First-principles data

Compound  Case  Functional  Remark  Thermochemical onset at 0 K [eV]
formation of the CF2CHCF2⁺/F⁻ ion pair in electron collisions with free CF3CH=CF2 molecules  parent molecule: 1,1,3,3,3-pentafluoropropene  CCSD(T)//ωB97X-D3(BJ)  not checked against measurements  9.21
the gas-phase dissociative electron attachment e⁻ + CuMe → Cu⁻ + CH3  -  ωB97M-V//ωB97X-D3(BJ)  not checked against measurements  1.35
electron-induced dipolar dissociation of gaseous AlF2(NH2) into AlF2⁺ and NH2⁻  -  r²SCAN-D4//ωB97X-D3(BJ)  not checked against measurements  12.62
the gas-phase dissociative electron attachment e⁻ + GaMeCl → GaCl + CH3⁻  -  B2GP-PLYP-D3(BJ)//ωB97X-D3(BJ)  not checked against measurements  0.87